Computed values

| formula | space group | case | theory | remark | smallest-magnitude principal value of the ²⁷Al hyperfine tensor [MHz] | principal ²⁷Al hyperfine coupling of second-largest magnitude [MHz] | principal ²⁷Al hyperfine coupling of largest magnitude [MHz] |
|---|---|---|---|---|---|---|---|
| corundum (Al2O3) | - | Hf–Zr defect pair (HfAl–ZrAl), charge +1, spin 1/2, about C3 symmetry, nucleus: Al with 6 O at 1.83 to 2.01 Å, 3.49 Å from the atom with the most spin, mean of 3 alike | HSE06 | the isotropic part lacks core polarization | 2.36 | 2.42 | 3.75 |
| wurtzite AlN | P63mc | Ta on Al's site, charge 0, spin 1, about C3v symmetry, nucleus: Al with 4 N at 1.87 to 1.91 Å, 3.31 Å from the atom with the most spin, mean of 3 alike | HSE06 | the isotropic part lacks core polarization | 7.10 | 7.26 | 8.97 |